Computed values

| Compound | Symmetry | Functional | Bulk modulus B_0 [GPa] |
|---|---|---|---|
| V4CN3 | Pm-3m | TPSS | 327 |